BaMg$_{9}$Al$_{2}$ (I4$_{1}$/amd, no. 141)
functional: r2SCAN
spectral width of the hyperbolic regime: 0.00 eV
mean interband ε″ (800–2500 nm): 65

ZrTa$_{3}$Ni$_{2}$ (Fmm2, no. 42)
functional: r2SCAN
spectral width of the hyperbolic regime: 0.00 eV
mean interband ε″ (800–2500 nm): 57

SrMgAu$_{2}$ (R$\bar{3}$m, no. 166)
functional: r2SCAN
spectral width of the hyperbolic regime: 0.00 eV
mean interband ε″ (800–2500 nm): 23

BaSr$_{2}$RhIn (P4/mmm, no. 123)
functional: r2SCAN
spectral width of the hyperbolic regime: 0.00 eV
mean interband ε″ (800–2500 nm): 17

CaPdPtGa$_{5}$ (Imm2, no. 44)
functional: r2SCAN
spectral width of the hyperbolic regime: 0.00 eV
mean interband ε″ (800–2500 nm): 39

Sc$_{2}$HfRh$_{9}$ (P4/mmm, no. 123)
functional: r2SCAN
spectral width of the hyperbolic regime: 0.00 eV
mean interband ε″ (800–2500 nm): 56

RaAgF6 (R-3m)
functional: r2SCAN
spectral width of the hyperbolic regime: 0.13 eV
mean interband ε″ (800–2500 nm): 0.00

CaAg$_{3}$In$_{2}$ (C2/m, no. 12)
functional: r2SCAN
spectral width of the hyperbolic regime: 0.00 eV
mean interband ε″ (800–2500 nm): 47